Computed values

At the PET-OMat-S (machine-learned potential) level, the Hf2CoSi2(010) surface in C2/m (7.7 Å film) shows a surface energy γ of 2.28 J m-2. According to DFT (PBEsol), the (001) surface of Ca2Pd6Ga in C2/m (17.6 Å film) has a surface energy γ of 1.13 J m-2.